Relaxed structures from a DFT study of these cases:
- a regular Si-Si bond with added S near the interface of SiO2 on Si(001)
- a regular Si-Si bond near the interface of SiO2 on Si(001)

They can include metastable forms and reference structures, such as a clean host or a free molecule. Learned potentials proposed many of the starting structures, and made any amorphous part.

A periodic cell (H6O86SSi166, charge +2), relaxed in r2SCAN:
259
Lattice="12.1738 0 0 0 12.1738 0 -0.3008 0.1299 29.8115" pbc="T T T"
O 3.834 1.439 0.143
S 8.191 5.697 0.119
Si 9.384 11.244 0.113
Si 6.717 7.192 0.408
Si 2.508 9.021 0.411
O 10.28 9.921 0.358
Si 2.292 0.956 0.499
Si 5.295 2.017 0.619
Si 11.846 7.676 0.583
Si 7.068 10.769 0.592
Si 11.978 3.886 0.717
Si 4.108 5.634 0.662
Si 9.708 3.071 0.917
O 10.042 0.066 1.2
Si 2.337 11.04 1.662
Si 10.895 9.404 1.823
Si 6.096 0.228 1.931
Si 3.374 7.418 1.936
Si 1.179 2.443 1.951
Si 4.814 3.833 1.978
Si 12.141 5.866 1.956
Si 7.072 8.853 1.982
Si 8.635 4.726 2.162
Si 9.769 1.261 2.296
Si 0.489 10.442 3.104
Si 4.172 11.623 3.139
Si 2.96 3.191 3.306
Si 6.627 4.366 3.34
Si 5.25 8.026 3.271
Si 9.06 9.09 3.286
Si 7.822 0.721 3.437
Si 10.349 5.602 3.429
Si 1.686 6.681 3.356
Si 11.659 1.809 3.487
Si 3.558 1.267 4.564
Si 6.008 6.223 4.645
Si 1.067 8.614 4.563
Si 4.733 9.87 4.638
Si 10.914 3.688 4.721
Si 2.374 4.936 4.74
Si 8.427 10.967 4.654
Si -0.027 12.106 4.723
Si 7.226 2.546 4.75
Si 9.641 7.374 4.768
Si 1.795 0.628 6.02
Si 5.353 1.88 6.003
Si 4.211 5.556 6.041
Si 11.496 8.02 6.047
Si 2.908 9.188 5.97
Si 6.593 10.382 6.014
Si 10.262 11.569 6.032
Si 9.07 3.112 6.074
Si 0.544 4.326 6.079
Si 7.803 6.759 6.073
Si 5.999 0.056 7.365
Si 9.66 1.247 7.381
Si 1.144 2.461 7.381
Si 4.786 3.702 7.383
Si 8.432 4.926 7.424
Si 12.098 6.167 7.396
Si 3.567 7.385 7.373
Si 7.201 8.583 7.42
Si 10.861 9.793 7.442
Si 2.367 10.995 7.391
Si 7.826 0.656 8.734
Si 11.486 1.869 8.741
Si 2.963 3.095 8.74
Si 1.755 6.75 8.747
Si 4.187 11.598 8.745
Si 6.602 4.292 8.766
Si 10.272 5.543 8.757
Si 5.384 7.959 8.772
Si 9.033 9.168 8.79
Si 0.532 10.417 8.762
Si -0.08 0.071 10.123
Si 3.567 1.263 10.094
Si 7.233 2.474 10.118
Si 10.893 3.705 10.107
Si 2.371 4.917 10.109
Si 5.983 6.112 10.137
Si 9.633 7.322 10.144
Si 1.125 8.57 10.095
Si 4.788 9.788 10.119
Si 8.427 11.018 10.113
Si 2.951 9.155 11.446
Si 1.748 0.674 11.48
Si 5.393 1.856 11.453
Si 9.06 3.115 11.471
Si 0.567 4.288 11.47
Si 4.166 5.507 11.523
Si 7.811 6.692 11.515
Si 11.48 7.941 11.458
Si 6.606 10.409 11.474
Si 10.256 11.637 11.463
Si 5.989 0.059 12.838
Si 9.677 1.308 12.826
Si -0.034 6.115 12.807
Si 7.182 8.558 12.798
Si 10.827 9.774 12.773
Si 2.329 10.974 12.773
Si 1.19 2.494 12.89
Si 4.805 3.648 12.853
Si 8.439 4.875 12.925
Si 3.531 7.359 12.858
Si 8.986 9.203 14.127
Si 0.497 10.329 14.093
Si 4.135 11.557 14.142
Si 7.826 0.752 14.165
Si 11.501 1.908 14.206
Si 10.355 5.524 14.183
Si 5.372 7.979 14.179
Si 3.051 3.016 14.291
Si 6.573 4.229 14.289
Si 1.735 6.703 14.253
Si 9.709 7.405 15.443
Si 8.366 11.071 15.443
Si -0.104 12.158 15.417
Si 5.969 6.162 15.508
Si 3.589 1.105 15.638
Si 10.934 3.722 15.621
Si 2.506 4.896 15.603
Si 1.044 8.549 15.565
Si 4.765 9.782 15.561
Si 7.148 2.391 15.754
Si 7.94 6.578 16.668
Si 10.278 11.446 16.729
Si 1.769 0.101 16.808
Si 2.822 9.348 16.837
Si 6.438 10.922 16.784
Si 8.908 3.544 16.866
Si 0.686 4.328 16.93
Si 11.241 8.466 16.893
Si 5.538 1.042 17.011
Si 4.296 5.567 17.036
O 8.308 5.051 17.136
O 10.732 9.964 17.258
O 2.32 10.823 17.33
O 0.412 5.79 17.596
H 4.784 4.333 17.723
H 10.035 0.161 17.895
O 7.829 7.602 17.932
O 1.241 0.765 18.196
O 1.046 3.355 18.194
O 3.045 8.412 18.178
O 6.882 10.144 18.174
O 9.303 3.066 18.383
O 11.328 7.84 18.397
Si 4.118 7.29 18.682
Si 11.719 6.346 18.841
Si 7.006 8.663 18.823
Si 1.578 2.088 19.044
O 10.398 5.445 18.996
O 5.51 8.074 18.977
Si 4.605 1.329 19.216
O 3.189 2.164 19.239
Si 9.685 4.115 19.566
O 4.347 12.002 19.828
O 5.607 2.139 20.203
O 0.435 6.353 20.169
O 3.692 6.716 20.171
O 7.796 8.803 20.221
O 8.353 4.585 20.321
O 0.78 1.973 20.447
O 10.735 3.396 20.527
H 2.159 10.972 20.613
O 6.032 5.701 20.755
O 10.587 0.848 21.136
O 7.99 1.448 21.058
H 2.421 7.987 21.128
O 8.72 11.119 21.143
Si 3.479 11.385 21.079
Si 11.533 2.173 21.185
Si 7.261 4.909 21.436
Si 4.7 6.347 21.41
Si 6.554 2.029 21.508
Si 8.12 9.674 21.54
Si 9.102 0.426 21.637
Si 0.577 6.912 21.67
O 1.737 8.025 21.805
O 4.227 10.117 21.763
O 6.747 3.523 22.107
O 11.362 7.585 22.135
O 3.343 0.38 22.2
O 5.082 7.689 22.22
O 4.051 5.245 22.4
O 6.747 9.805 22.376
O 9.203 8.97 22.49
O 5.864 1.093 22.65
O 0.86 5.603 22.59
O 7.84 5.864 22.612
Si 5.259 9.242 22.629
O 11.795 2.599 22.728
O 10.007 4.532 23.143
Si 4.337 1.141 23.213
O 3.89 2.689 23.24
Si 10.376 8.188 23.239
O 9.008 0.544 23.256
Si 3.902 4.234 23.654
Si 8.96 5.606 23.74
Si 11.023 3.482 23.838
Si 1.099 5.302 24.147
O 9.712 6.984 24.119
O 5.026 9.362 24.246
O 11.185 9.151 24.269
O 11.284 0.194 24.439
O 2.496 4.546 24.388
Si 9.845 0.915 24.572
O 4.247 0.414 24.672
O -0.075 4.325 24.712
O 10.119 2.5 24.762
O 5.059 4.465 24.782
O 1.13 6.72 24.925
O 1.689 11.931 24.962
O 8.271 4.976 25.058
O 4.838 6.995 25.264
Si 5.464 8.461 25.511
Si 0.207 12.12 25.582
O 7.092 8.446 25.716
Si 3.086 12.237 25.739
O 9.056 0.366 25.867
Si 11.175 9.352 25.873
Si 4.999 5.555 25.972
O 9.616 9.294 26.315
O 11.896 10.74 26.319
Si 1.154 7.371 26.396
O 0.291 1.281 26.539
O 2.321 8.488 26.511
Si 7.856 5.015 26.591
O -0.257 8.126 26.633
O 2.895 1.354 26.712
O 3.333 10.981 26.727
O 6.389 5.664 26.811
Si 8.082 9.187 26.753
O 4.871 8.967 26.94
O 3.789 5.191 26.977
O 7.527 10.68 27.015
O 7.697 3.541 27.211
Si 8.315 12.091 27.202
O 9.03 5.915 27.336
Si 3.362 9.465 27.264
Si 1.536 1.891 27.41
O 1.71 3.511 27.539
O 1.368 6.157 27.456
O 7.265 1.029 27.718
Si 2.412 4.958 27.786
O 8.147 8.281 28.163
Si 7.347 2.498 28.384
O 9.375 11.876 28.415
Si 9.117 7.017 28.5
O 1.256 1.218 28.866
O 3.092 9.382 28.867
H -0.149 4.27 29.11
O 10.532 7.369 29.131
O 5.93 2.674 29.174
H 5.966 10.596 29.19
O 8.583 2.653 29.419
O 2.806 5.125 29.363
O 5.075 6.617 29.716
O 0.745 8.495 29.78

A periodic cell (H6O86SSi166), relaxed in r2SCAN:
259
Lattice="12.1738 0 0 0 12.1738 0 -0.3008 0.1299 29.8115" pbc="T T T"
O 1.056 8.345 0.008
S 8.123 5.923 0.148
Si 9.395 11.236 0.148
O 3.841 1.417 0.16
O 10.342 9.94 0.372
Si 2.298 0.944 0.519
Si 2.519 8.994 0.451
Si 11.864 7.634 0.625
Si 5.303 1.995 0.658
Si 4.065 5.57 0.669
Si 7.106 10.709 0.667
Si 11.975 3.887 0.756
Si 9.684 3.12 0.925
O 10.074 0.094 1.195
Si 2.341 11.024 1.689
Si 7.074 8.634 1.802
Si 10.873 9.367 1.845
Si 6.119 0.202 1.944
Si 1.179 2.434 1.969
Si 4.8 3.808 2.011
Si 8.617 4.841 2.047
Si -0.014 5.851 2.021
Si 3.412 7.389 1.956
Si 9.763 1.288 2.279
Si 0.478 10.418 3.118
Si 5.307 8.062 3.239
Si 8.966 9.055 3.227
Si 4.188 11.612 3.155
Si 2.96 3.166 3.335
Si 6.655 4.394 3.301
Si 7.833 0.72 3.446
Si 10.321 5.593 3.429
Si 1.715 6.685 3.379
Si 11.648 1.806 3.496
Si 3.56 1.248 4.583
Si 6.009 6.238 4.617
Si 1.076 8.607 4.587
Si 4.732 9.839 4.635
Si 8.44 10.94 4.626
Si 7.233 2.57 4.723
Si 10.914 3.697 4.724
Si 9.636 7.391 4.742
Si -0.033 12.099 4.727
Si 2.385 4.93 4.756
Si 1.79 0.617 6.029
Si 5.37 1.885 5.994
Si 4.234 5.556 6.035
Si 11.485 8.015 6.043
Si 2.915 9.196 5.984
Si 6.598 10.384 5.996
Si 10.249 11.563 6.026
Si 9.069 3.111 6.072
Si 0.544 4.326 6.082
Si 7.807 6.758 6.054
Si 6.008 0.053 7.354
Si 9.662 1.244 7.377
Si 1.145 2.46 7.383
Si 4.794 3.701 7.38
Si 8.435 4.931 7.416
Si 12.097 6.168 7.397
Si 3.572 7.381 7.37
Si 7.203 8.581 7.405
Si 10.86 9.792 7.44
Si 2.361 10.989 7.405
Si 7.829 0.654 8.731
Si 11.484 1.868 8.74
Si 2.969 3.092 8.737
Si 1.759 6.749 8.744
Si 4.193 11.601 8.739
Si 6.609 4.291 8.763
Si 10.273 5.541 8.756
Si 5.39 7.958 8.766
Si 9.03 9.164 8.784
Si 0.526 10.416 8.769
Si -0.083 0.07 10.125
Si 3.572 1.261 10.092
Si 7.237 2.472 10.115
Si 10.894 3.704 10.107
Si 2.373 4.914 10.106
Si 5.987 6.111 10.134
Si 9.635 7.321 10.142
Si 1.126 8.567 10.096
Si 4.792 9.788 10.114
Si 8.428 11.014 10.11
Si 2.954 9.155 11.443
Si 1.75 0.673 11.478
Si 5.398 1.855 11.451
Si 9.062 3.112 11.472
Si 0.57 4.286 11.47
Si 4.169 5.506 11.519
Si 7.813 6.69 11.515
Si 11.481 7.938 11.459
Si 6.608 10.407 11.474
Si 10.254 11.633 11.464
Si 5.992 0.057 12.839
Si 9.675 1.302 12.826
Si -0.032 6.111 12.809
Si 7.186 8.556 12.8
Si 10.83 9.772 12.776
Si 2.331 10.973 12.772
Si 1.192 2.491 12.89
Si 4.808 3.647 12.851
Si 8.442 4.873 12.925
Si 3.534 7.359 12.855
Si 8.991 9.199 14.132
Si 0.501 10.326 14.095
Si 4.136 11.557 14.143
Si 7.827 0.748 14.17
Si 11.501 1.898 14.205
Si 10.358 5.519 14.187
Si 5.372 7.979 14.179
Si 3.055 3.013 14.29
Si 6.574 4.228 14.289
Si 1.739 6.702 14.253
Si 8.369 11.066 15.449
Si -0.101 12.152 15.423
Si 5.97 6.161 15.509
Si 9.717 7.401 15.451
Si 3.59 1.104 15.643
Si 10.931 3.709 15.62
Si 2.509 4.892 15.603
Si 1.05 8.547 15.569
Si 4.766 9.782 15.562
Si 7.146 2.389 15.756
Si 7.941 6.577 16.667
Si 10.281 11.438 16.734
Si 1.771 0.1 16.815
Si 2.826 9.349 16.841
Si 6.437 10.921 16.787
Si 8.904 3.542 16.87
Si 0.685 4.313 16.919
Si 11.25 8.46 16.901
Si 5.537 1.042 17.019
Si 4.298 5.566 17.039
O 8.307 5.051 17.141
O 10.735 9.957 17.273
O 2.322 10.822 17.341
O 0.389 5.778 17.569
H 4.787 4.333 17.727
H 10.041 0.151 17.903
O 7.827 7.602 17.933
O 1.244 0.765 18.206
O 1.05 3.357 18.197
O 3.056 8.415 18.186
O 6.874 10.143 18.18
O 9.291 3.071 18.393
O 11.352 7.836 18.41
Si 4.124 7.287 18.69
Si 11.724 6.331 18.832
Si 7.01 8.663 18.828
O 10.387 5.454 18.997
O 5.517 8.067 18.995
Si 1.578 2.09 19.051
Si 4.607 1.332 19.227
O 3.189 2.165 19.252
Si 9.677 4.124 19.572
O 4.349 12.005 19.841
O 0.467 6.293 20.143
O 5.607 2.141 20.216
O 3.69 6.711 20.176
O 7.818 8.811 20.214
O 8.35 4.594 20.336
O 0.776 1.98 20.453
O 10.737 3.405 20.521
H 2.168 10.979 20.64
O 6.023 5.688 20.762
O 7.992 1.458 21.066
H 2.399 7.979 21.113
O 8.722 11.136 21.143
Si 3.491 11.389 21.101
O 10.586 0.863 21.158
Si 11.531 2.189 21.197
Si 4.696 6.342 21.42
Si 6.555 2.034 21.523
Si 7.258 4.915 21.455
Si 8.136 9.682 21.538
Si 0.561 6.888 21.638
Si 9.1 0.438 21.659
O 1.691 8.033 21.763
O 4.241 10.119 21.773
O 11.308 7.528 22.028
O 6.75 3.526 22.122
O 3.36 0.386 22.217
O 5.086 7.689 22.211
O 4.041 5.251 22.417
O 6.759 9.801 22.362
O 9.23 8.992 22.48
O 0.85 5.617 22.6
O 7.822 5.88 22.626
Si 5.274 9.237 22.638
O 5.874 1.091 22.662
O 11.792 2.635 22.731
O 9.97 4.538 23.144
Si 4.35 1.147 23.238
O 3.913 2.698 23.246
Si 10.405 8.171 23.187
O 8.993 0.552 23.274
Si 3.887 4.241 23.678
Si 10.999 3.504 23.843
Si 8.94 5.622 23.765
O 9.727 6.994 24.092
Si 1.082 5.313 24.163
O 11.33 9.093 24.151
O 5.051 9.351 24.243
O 11.276 0.221 24.422
O 2.458 4.516 24.373
Si 9.833 0.928 24.594
O 4.26 0.423 24.694
O -0.112 4.357 24.717
O 10.104 2.516 24.759
O 5.016 4.489 24.818
O 1.139 6.72 24.947
O 1.696 12.016 24.9
O 8.249 5.011 25.082
O 4.813 7.012 25.319
Si 5.461 8.476 25.547
Si 0.217 12.139 25.549
Si 11.193 9.364 25.749
Si 3.066 12.275 25.743
O 7.083 8.436 25.76
O 9.071 0.406 25.902
Si 4.959 5.567 26.029
O 9.596 9.451 25.965
O -0.216 10.718 26.226
Si 1.101 7.381 26.422
O 0.28 1.264 26.548
O 2.25 8.512 26.543
Si 7.842 5.022 26.635
O 11.839 8.124 26.581
O 2.881 1.4 26.699
Si 8.17 9.22 26.677
O 3.22 11.016 26.739
O 6.36 5.646 26.834
O 4.806 9.056 26.901
O 3.724 5.202 27.005
O 7.554 10.688 26.973
O 7.666 3.527 27.201
Si 8.32 12.095 27.231
Si 3.3 9.498 27.28
Si 1.515 1.901 27.424
O 9.025 5.897 27.358
O 1.644 3.523 27.514
O 1.313 6.171 27.483
O 7.267 1.031 27.732
Si 2.349 4.961 27.831
O 8.541 8.397 28.035
Si 7.346 2.502 28.405
O 9.377 11.859 28.434
Si 9.167 6.995 28.544
O 1.268 1.219 28.875
O 3.066 9.4 28.881
O 5.935 2.659 29.207
H -0.136 4.284 29.155
O 10.621 7.24 29.171
H 6.045 10.686 29.209
O 8.604 2.67 29.404
O 2.684 5.054 29.417
Si 6.151 7.555 29.522
O 4.96 6.406 29.637

A periodic cell (H6O86SSi166, charge +2), relaxed in HSE06:
259
Lattice="12.1738 0 0 0 12.1738 0 -0.3008 0.1299 29.8115" pbc="T T T"
O 1.03 8.354 0.022
Si 9.467 11.325 0.097
O 3.849 1.341 0.185
Si 2.506 8.994 0.41
Si 2.29 0.913 0.509
O 10.5 10.17 0.526
Si 4.067 5.328 0.585
Si 7.237 10.623 0.624
Si 5.318 1.875 0.672
Si 11.989 3.931 0.716
Si 11.816 7.713 0.66
Si 9.651 3.335 0.849
S 8.019 6.845 0.857
O 9.935 0.426 0.951
Si 2.377 11.001 1.697
Si 3.52 7.313 1.796
Si 6.165 0.077 1.948
Si 1.166 2.431 1.932
Si 10.996 9.476 1.942
Si 4.811 3.683 2.046
Si -0.011 5.882 1.983
Si 8.554 4.96 2.095
Si 7.37 8.742 2.059
Si 9.713 1.448 2.218
Si 4.223 11.565 3.149
Si 5.405 7.95 3.186
Si 0.592 10.435 3.193
Si 2.943 3.116 3.337
Si 6.644 4.354 3.336
Si 1.794 6.658 3.302
Si 7.863 0.722 3.426
Si 11.64 1.802 3.441
Si 10.358 5.579 3.445
Si 9.193 9.176 3.437
Si 3.594 1.214 4.578
Si 1.178 8.57 4.571
Si 4.827 9.794 4.584
Si 7.256 2.541 4.735
Si 10.945 3.676 4.717
Si 2.419 4.916 4.728
Si 6.051 6.188 4.653
Si 8.504 11.033 4.718
Si 0.002 12.135 4.729
Si 9.726 7.362 4.809
Si 1.829 0.618 6.029
Si 5.391 1.868 5.994
Si 4.249 5.54 6.043
Si 3.008 9.152 5.964
Si 6.646 10.375 6.003
Si 9.103 3.1 6.067
Si 0.581 4.319 6.065
Si 7.857 6.751 6.072
Si 11.591 7.99 6.06
Si 10.329 11.595 6.078
Si 6.031 0.044 7.354
Si 9.707 1.264 7.404
Si 1.195 2.464 7.377
Si 4.828 3.688 7.379
Si 8.476 4.915 7.418
Si -0.019 6.143 7.411
Si 3.621 7.362 7.384
Si 7.251 8.576 7.412
Si 10.927 9.779 7.436
Si 2.417 10.969 7.371
Si 7.861 0.65 8.725
Si 11.536 1.883 8.743
Si 3.007 3.093 8.739
Si 4.221 11.596 8.734
Si 6.644 4.285 8.758
Si 10.315 5.535 8.753
Si 1.806 6.737 8.755
Si 5.436 7.952 8.771
Si 9.086 9.16 8.776
Si 0.587 10.405 8.757
Si -0.035 0.069 10.105
Si 3.602 1.259 10.087
Si 7.267 2.467 10.109
Si 10.936 3.708 10.11
Si 2.418 4.909 10.113
Si 6.027 6.104 10.131
Si 9.673 7.316 10.133
Si 1.165 8.559 10.092
Si 4.827 9.787 10.106
Si 8.47 11.014 10.096
Si 5.427 1.857 11.443
Si 11.515 7.937 11.45
Si 2.989 9.152 11.432
Si 10.296 11.642 11.443
Si 1.78 0.678 11.47
Si 9.096 3.112 11.46
Si 0.606 4.291 11.467
Si 4.211 5.505 11.519
Si 7.852 6.688 11.505
Si 6.645 10.415 11.457
Si 10.862 9.779 12.75
Si 2.362 10.975 12.75
Si 6.027 0.064 12.828
Si 9.71 1.308 12.814
Si 4.838 3.645 12.848
Si -0.004 6.113 12.802
Si 3.564 7.358 12.842
Si 7.216 8.561 12.773
Si 1.217 2.496 12.883
Si 8.475 4.87 12.912
Si 5.403 7.989 14.15
Si 9.017 9.217 14.097
Si 0.531 10.333 14.066
Si 4.163 11.563 14.117
Si 7.858 0.767 14.16
Si 11.525 1.916 14.2
Si 10.383 5.52 14.176
Si 1.766 6.705 14.236
Si 3.074 3.021 14.28
Si 6.61 4.23 14.275
Si 9.739 7.419 15.407
Si 8.391 11.076 15.422
Si -0.075 12.158 15.392
Si 5.997 6.17 15.47
Si 1.078 8.555 15.535
Si 4.789 9.79 15.529
Si 3.606 1.104 15.615
Si 10.945 3.721 15.629
Si 2.52 4.899 15.592
Si 7.177 2.406 15.758
Si 7.96 6.616 16.626
Si 10.306 11.448 16.697
Si 1.79 0.097 16.793
Si 2.853 9.349 16.812
Si 6.452 10.937 16.751
Si 8.916 3.584 16.899
Si 0.699 4.325 16.925
Si 11.274 8.473 16.853
Si 5.551 1.048 16.983
Si 4.326 5.572 16.991
O 8.334 5.1 17.11
O 10.767 9.97 17.217
O 2.349 10.821 17.306
O 0.408 5.771 17.605
H 4.817 4.338 17.672
H 10.069 0.161 17.866
O 7.85 7.657 17.873
O 3.08 8.405 18.143
O 6.869 10.168 18.149
O 1.254 0.753 18.181
O 1.057 3.337 18.172
O 9.253 3.166 18.445
O 11.368 7.86 18.359
Si 4.147 7.275 18.645
Si 11.746 6.379 18.842
Si 7.013 8.685 18.784
O 5.535 8.065 18.938
Si 1.577 2.076 19.032
O 10.413 5.513 19.061
Si 4.604 1.325 19.19
O 3.187 2.151 19.223
Si 9.692 4.191 19.631
O 4.341 11.999 19.807
O 0.501 6.438 20.144
O 3.752 6.633 20.095
O 5.603 2.129 20.178
O 7.8 8.828 20.181
O 0.774 1.967 20.436
O 10.771 3.426 20.521
O 8.437 4.673 20.498
H 2.156 10.957 20.583
O 6.087 5.713 20.84
O 7.966 1.421 21.029
O 10.572 0.868 21.109
Si 3.476 11.389 21.053
Si 11.528 2.183 21.176
O 8.73 11.117 21.151
Si 4.696 6.338 21.385
H 2.014 8.643 21.386
Si 6.537 2.005 21.487
Si 8.1 9.678 21.515
Si 9.096 0.433 21.62
Si 7.272 4.905 21.566
Si 0.58 6.935 21.667
O 4.188 10.116 21.756
O 11.35 7.653 22.02
O 1.83 7.907 21.97
O 6.739 3.479 22.114
O 3.313 0.377 22.169
O 5.047 7.691 22.188
O 6.713 9.805 22.328
O 4.036 5.234 22.368
O 9.159 8.952 22.473
O 5.834 1.062 22.615
O 0.764 5.622 22.591
Si 5.233 9.231 22.602
O 11.751 2.6 22.728
O 7.734 5.772 22.862
O 9.002 0.582 23.234
Si 4.313 1.132 23.181
O 3.884 2.68 23.2
Si 10.377 8.196 23.167
O 9.907 4.485 23.279
Si 3.872 4.224 23.61
Si 10.996 3.455 23.873
Si 8.948 5.618 23.908
Si 1.062 5.285 24.13
O 9.772 6.989 24.064
O 11.206 9.141 24.198
O 5.002 9.343 24.219
O 2.451 4.515 24.31
O 11.245 0.129 24.428
O 4.203 0.409 24.639
Si 9.831 0.892 24.566
O -0.092 4.305 24.715
O 10.15 2.452 24.816
O 4.991 4.456 24.775
O 1.119 6.675 24.943
O 1.647 11.913 24.916
O 4.735 6.98 25.245
O 8.442 5.214 25.394
Si 5.396 8.431 25.488
Si 0.172 12.051 25.562
O 7.017 8.418 25.721
Si 3.039 12.223 25.693
O 9.012 0.368 25.842
Si 11.125 9.31 25.803
Si 4.882 5.541 25.961
O 9.546 9.319 26.158
O 11.886 10.663 26.284
Si 1.067 7.329 26.406
O 2.208 8.469 26.538
O 0.242 1.175 26.56
O 11.809 8.062 26.585
O 2.845 1.322 26.682
Si 8.039 9.222 26.677
O 3.277 10.955 26.666
Si 7.726 5.075 26.812
O 6.244 5.7 26.826
O 3.657 5.159 26.947
O 4.774 8.927 26.913
O 7.459 10.709 26.908
O 7.487 3.535 27.196
Si 3.273 9.456 27.228
Si 8.308 12.064 27.18
Si 1.482 1.828 27.393
O 1.585 3.454 27.452
O 1.278 6.125 27.483
O 7.336 1.012 27.8
Si 2.289 4.883 27.76
O 8.641 5.846 27.961
O 8.145 8.438 28.127
O 9.397 11.72 28.332
Si 7.324 2.5 28.411
Si 8.921 7.197 28.785
O 3.031 9.406 28.837
O 1.273 1.185 28.871
H -0.136 4.308 29.112
O 5.934 2.582 29.249
H 6.124 10.454 29.231
O 10.422 7.459 29.258
O 8.589 2.84 29.355
O 2.64 4.914 29.359
O 5.056 5.993 29.469
Si 5.406 7.55 29.705
